Simulation summary

crystal; system; method; shortest Mo-O distance (center to ligand) [Å]; longest Mo-O distance (center to ligand) [Å]; smallest O-Mo-O angle [degrees]; largest O-Mo-O angle [degrees]
gaseous MoO(OMe)2⁺; doublet, cation of: dimethoxooxomolybdenum; ωB97X-D3(BJ); 1.641; 1.785; 114; 120